{"compound": "amorphous indium gallium zinc oxide with an atomic ratio of In:Ga:Zn = 1:3:6", "system": "O atom (of a hydroxyl; neighbours Zn at 1.94 Å (which has 4 O), Zn at 2.03 Å (5 O), Zn at 2.07 Å (4 O); H at 1.020 Å; 1.02 Å from the defect) at interstitial H (charge +1; as a hydroxyl; nearest metals Zn at 2.2 Å, Zn at 2.4 Å, Zn at 2.4 Å, Ga at 2.6 Å and Zn at 2.8 Å)", "method": "r2SCAN with a full core hole", "remark": "such values missed their lab check; a learned potential made the glass; includes a lasting rearrangement of the glass", "O K-edge onset energy relative to that of the same atom in the defect-free cell [eV]": 2.11, "centre-of-gravity shift of the O K-edge absorption spectrum with respect to the same atom in the defect-free cell [eV]": 1.04}
{"compound": "the reaction CH3NH2* → CH2NH2* + H* on Co(0001)", "method": "r2SCAN+rVV10//rev-vdW-DF2", "remark": "the same calculation in rev-vdW-DF2 missed its lab check", "activation energy (Ea) relative to the adsorbed reactant state [eV]": 1.02, "transition-state energy referenced to the vapour-phase reactant [eV]": -0.15}
{"compound": "pair of neutral Br and Kr atoms in vacuum", "system": "lowest state identified, spin-unrestricted SCF", "method": "scalar-relativistic r2SCAN", "⟨S²⟩(R = 0.3 Å)": 0.75, "⟨S²⟩(R = 0.35 Å)": 0.75, "⟨S²⟩(R = 0.4 Å)": 3.76, "⟨S²⟩(R = 0.45 Å)": 0.75, "⟨S²⟩(R = 0.5 Å)": 0.75, "⟨S²⟩(R = 0.6 Å)": 3.76}
{"compound": "reaction AlH(Me-amd)* → Al(Me-amd)* + H* on Al/Ni-terminated NiAl(110)", "system": "Me-amd: N,N'-dimethylacetamidinate", "method": "r2SCAN+rVV10//rev-vdW-DF2", "remark": "this method puts whole depositions too far uphill", "ΔE_rxn (species adsorbed separately) [eV]": -0.13}
{"compound": "pair of neutral Ar and Hf atoms in vacuum", "system": "lowest-energy state found, with respect to the isolated atoms", "method": "scalar-relativistic LDA", "remark": "not checked against measurements; lacks spin-orbit coupling, which matters here", "pair interaction energy at an interatomic distance of 1.6 Å [eV]": 12.53, "pair interaction energy at an interatomic distance of 1.8 Å [eV]": 5.507, "pair interaction energy at an interatomic distance of 2 Å [eV]": 2.362, "pair interaction energy at an interatomic distance of 2.2 Å [eV]": 0.932, "pair interaction energy at an interatomic distance of 2.4 Å [eV]": 0.332, "pair interaction energy at an interatomic distance of 2.6 Å [eV]": 0.094}
{"compound": "the gas-phase dissociation FeH2 → FeH + H", "method": "ωB97M-V//ωB97X-D3(BJ)", "remark": "not checked against measurements", "BDE(0 K) [eV]": 2.73}
{"compound": "gaseous HfCl(OMe)2", "system": "name: chlorodimethoxohafnium", "method": "ωB97M-V//ωB97X-D3(BJ)", "remark": "not checked against measurements", "IE_v [eV]": 6.76, "adiabatic IP [eV]": 6.50, "vertical electron affinity (VEA) [eV]": 0.56, "electron affinity E(optimized neutral) − E(optimized anion) [eV]": 0.62, "first VDE of the corresponding monoanion [eV]": 0.68}
{"compound": "the aqueous cleavage of the Si-N bond of Si(NH2)3-NHSi(OH)3 (a cluster model of silicon nitride) by F⁻", "system": "3 further explicit waters, etchant at 1 mol/L, associative path", "method": "ωB97M-V/C-PCM//B3LYP-D4", "remark": "this method missed its lab check; in ωB97M-V/SMD it lies below a neighboring minimum, so is no barrier from that side", "ΔG of TS2 vs. separated reactants (H transfer, 25 °C) [kJ mol⁻¹]": 41.2, "ΔG_TS4 relative to the sum of the isolated reactants (H transfer, T = 25 °C) [kJ mol⁻¹]": 42.1}